DFT results

| Formula | Functional | Remark | Thermodynamic threshold energy at 0 K [eV] |
|---|---|---|---|
| dissociative electron capture by gaseous CHF2Cl to give CF2Cl⁻ and atomic hydrogen | ωB97M-V//ωB97X-D3(BJ) | not checked against measurements | 2.23 |